{"compound": "the reaction SiH3N(CH3)2* → N(CH3)2* + SiH3* on Si-terminated hexagonal MoSi2(10-11)", "method": "harmonic transition-state theory on RPBE//rev-vdW-DF2", "log10 of the reverse rate constant in s⁻¹ at 300 °C, per site at unit coverages": 1.2, "log₁₀ of the surface reaction probability per collision from the gas phase at 300 °C": -13.1}
{"compound": "benzotriazole adsorbed on bare TiN(100)", "system": "coverage 0.86 per nm², intact", "method": "vdW-DF2", "remark": "the same calculation in r2SCAN+rVV10 missed its lab check", "ΔE_ads (negative means binding) [eV]": -1.29}
{"compound": "the gas-phase silylation SiH3N(CH3)2 + SiH2Cl2 → CH3N(CH3)SiH2SiHCl2 + H2", "method": "CCSD(T)//ωB97X-D3(BJ)", "remark": "not checked against measurements", "reaction enthalpy ΔHr (298 K) [kJ mol⁻¹]": 11.7}
{"compound": "Ge–Os pair (neutral atoms, isolated)", "system": "lowest electronic state found, the interaction energy over the bare nuclei's repulsion", "method": "scalar-relativistic r²SCAN", "remark": "not checked against measurements; lacks spin-orbit coupling, which matters here", "V(r)/[Z₁Z₂e²/(4πε₀r)] at a separation of 1 Å": 0.00517, "V(r)/[Z₁Z₂e²/(4πε₀r)] at a separation of 1.1 Å": 0.00355, "V(r)/[Z₁Z₂e²/(4πε₀r)] at a separation of 1.2 Å": 0.00243, "V(r)/[Z₁Z₂e²/(4πε₀r)] at a separation of 1.3 Å": 0.00165, "V(r)/[Z₁Z₂e²/(4πε₀r)] at a separation of 1.4 Å": 0.00107, "V(r)/[Z₁Z₂e²/(4πε₀r)] at a separation of 1.5 Å": 0.000648}
{"compound": "Sc_Al–V_N pair at the 180° domain wall lying in the (21-30) plane of wurtzite AlN", "system": "an IDB* with a kink every 2½ cells, whose step moves those kinks, charge +1, defect at (0.333, 0.667, 0) and (0.333, 0.667, -0.5) of the non-polar parent's cell, one defect per 82 Å² of wall", "method": "r²SCAN+rVV10", "shortest Sc bond length at the most stable site at the domain wall [Å]": 2.02, "Bader charge of Sc at its most stable site at the domain wall [e]": 1.87, "shortest Sc bond length in the preferred domain [Å]": 2.01, "QB(Sc), lower-energy domain [e]": 1.80}
{"compound": "dissociation of adsorbed C2H5 into adsorbed C2H4 and H on W(110)", "method": "rev-vdW-DF2", "remark": "this method missed its lab check", "transition-state energy relative to the adsorbed reactant [eV]": 0.26}
{"compound": "RP-structured Ba3Zr2O7", "system": "stress-free, space group Cmcm, the ideal Ruddlesden-Popper cell's axes a ≤ b, single domain at 0 K and fixed strain", "method": "PBEsol", "remark": "not checked against measurements; functionals give different space groups", "b-axis relative permittivity between −1 and +1 MV/cm": 51.3, "field-induced polarization along b at 1 MV/cm [μC/cm2]": 4.46, "energy storage density at 1 MV/cm along b [J/cm³]": 2.20}
{"compound": "HZO (HfZrO4)", "space_group": "#2", "system": "substitutional Au on the Hf site, an ordered alloy", "method": "HSE06", "remark": "a charge may not be stable", "zero-phonon line energy E_ZPL for capture of a hole by the defect with charge -2 [eV]": 3.34, "relaxation energy E_rel (hole capture, initial charge -2) [eV]": 1.26, "avg. phonon energy (h⁺ capture at q = -2) [meV]": 65, "lower-bound Huang-Rhys factor for capture of a hole by the defect with charge -2": 19.5, "classical barrier for nonradiative hole capture in charge state -2 [eV]": 0.85, "PL peak position for radiative hole capture by the -2 charge state [eV]": 2.07}
{"compound": "model 4 of the SiO2/Si(001) interface", "system": "O dangling bond (backed by one Si) (charge -1; 7.5 Å into the amorphous SiO2 from the interface; nearest its centre are O at 0.0 Å, Si at 1.5 Å and O at 2.7 Å) in a stack", "method": "PBEsol on HSE06 geometries", "remark": "atoms' shifts narrowly missed their lab check; one small model of the interface", "defect-induced O 1s BE shift in the initial-state approximation (one atom, 3.3 Å from the defect center) [eV]": -0.88, "defect-induced O 1s BE shift in the initial-state approximation (one atom, 3.5 Å from the defect center) [eV]": -0.56, "defect-induced Si 2p BE shift in the initial-state approximation (one atom, 3.6 Å from the defect center) [eV]": -1.05, "defect-induced Si 2p BE shift in the initial-state approximation (one atom, 3.7 Å from the defect center) [eV]": -0.80, "defect-induced Si 2p BE shift in the initial-state approximation (one atom, 3.9 Å from the defect center) [eV]": -1.03, "defect-induced O 1s BE shift in the initial-state approximation (one atom, 3.9 Å from the defect center) [eV]": -0.86}
{"compound": "CH3CH(CH3)NCH2 adsorbed on Al/Co-terminated CoAl(110)", "method": "detailed balance with unit sticking on optB88-vdW//rev-vdW-DF2", "remark": "the same calculation in rev-vdW-DF2 missed its lab check on binding energies", "desorption rate constant at 200 °C, log10(k/s⁻¹)": -2.8, "desorption rate constant at 300 °C, log10(k/s⁻¹)": 0.9, "desorption rate constant at 400 °C, log10(k/s⁻¹)": 3.5}
{"compound": "second transition state in the aqueous oxidation of the Si-H bond of Si(SiH3)(OH)2-H (a cluster model of silicon) by H2O2", "system": "3 further explicit waters, etchant at 1 mol/L, multistep oxidation; at this point: H-O forms, Si-H breaks, O-O breaks and H transfer", "method": "B3LYP-D4/C-PCM", "distance between the central Si and the leaving H [Å]": 1.595, "imaginary frequency (absolute value) [cm-1]": 585}
{"compound": "the Ni vacancy on Ni/Si-terminated δ-Ni2Si(001)", "system": "ideal cut, lowest-energy termination", "method": "r2SCAN", "remark": "not checked against measurements; a lower form of the defect may exist; this ideal face wouldn't be stable in equilibrium", "hTST prefactor for jumps in the [010] direction [THz]": 1.3, "absolute value of the imaginary vibrational frequency at the transition state, along [010] [THz]": 0.8}